First-principles data

The reaction O-[C3H9Si]* + Ru(EtCp)2 → O-Ru(EtCp)* + [C3H9Si]EtCp (Ru(EtCp)2 = bis(ethylcyclopentadienyl)ruthenium) at a full inhibitor layer of (dimethylamino)trimethylsilane (bound by SiMe3(NMe2) + H* → SiC3H9* + C2H7N; 3.1 per nm²) on hydroxylated monoclinic HfO2(-111), with 2.3 terminal OH and 2.3 bridging OH per nm² (1.31 nm² cell, gas at 10 Pa) was studied in transition-state theory on r2SCAN+rVV10 (remark: not checked against measurements; crowded by its periodic images; from a constrained structure, not a true saddle; the final products' energy is unknown; with estimated vibrations), where its log10 of the net rate per site in s⁻¹, ignoring competing reactions (150 °C) equals -64.8, its log10 of the net rate per site in s⁻¹, ignoring competing reactions (250 °C) equals -52.7 and its log10 of the net rate per site in s⁻¹, ignoring competing reactions (350 °C) equals -44.4.
The reaction MoCp2H2 → C10H11Mo* + H* (by C-H scission; MoCp2H2 = bis(cyclopentadienyl)dihydridomolybdenum) at a full inhibitor layer of butanethiol (bound by BuSH → C4H9S* + ½ H2; 6.1 per nm²) on bare W(110) surface (1.48 nm² supercell, gas pressure 10 Pa) was studied in transition-state theory on r2SCAN+rVV10 (remark: not checked against measurements; from a constrained structure, not a true saddle; the final products' energy is unknown; with estimated vibrations), where its log10 of the net rate per site in s⁻¹, ignoring competing reactions (150 °C) equals -65.8, its log10 of the net rate per site in s⁻¹, ignoring competing reactions (250 °C) equals -53.4 and its log10 of the net rate per site in s⁻¹, ignoring competing reactions (350 °C) equals -44.9.
The reaction [C4H9S]* + Ru(EtCp)2 → EtCp* + [C4H9S]Ru(EtCp) (Ru(EtCp)2 = bis(ethylcyclopentadienyl)ruthenium) at a full inhibitor layer of butanethiol (bound by BuSH → C4H9S* + ½ H2; 5.7 per nm²) on (0001)-oriented Ru with a (2×2) superstructure of hcp-bound O (one O per four surface Ru atoms) (1.76 nm² supercell, gas pressure 10 Pa) was studied in transition-state theory on r2SCAN+rVV10 (remark: not checked against measurements; a surface atom is drawn up, over an unknown barrier; from a constrained structure, not a true saddle; the final products' energy is unknown; with estimated vibrations), where its log10 of the net rate per site in s⁻¹, ignoring competing reactions (150 °C) equals -87.6, its log10 of the net rate per site in s⁻¹, ignoring competing reactions (250 °C) equals -71.0 and its log10 of the net rate per site in s⁻¹, ignoring competing reactions (350 °C) equals -59.6.
The reaction Ge-H* + Ru(EtCp)2 → Ge-Ru(EtCp)* + EtCpH (Ru(EtCp)2 = bis(ethylcyclopentadienyl)ruthenium) on Si0.5Ge0.5(100) carrying OH on the Si and H on the Ge of each dimer, alternately on either side of the row (1.22 nm² supercell, gas pressure 10 Pa) was studied in transition-state theory on r2SCAN+rVV10 (remark: this method missed its lab check on sticking probabilities; a lower path may exist; crowded by its periodic images; one random arrangement of the alloy), where its log10 of the net rate per site in s⁻¹, ignoring competing reactions (150 °C) equals -15.6, its log10 of the net rate per site in s⁻¹, ignoring competing reactions (250 °C) equals -12.8, its log10 of the net rate per site in s⁻¹, ignoring competing reactions (350 °C) equals -10.9 and its log10 of the net rate per site in s⁻¹, ignoring competing reactions (450 °C) equals -9.4.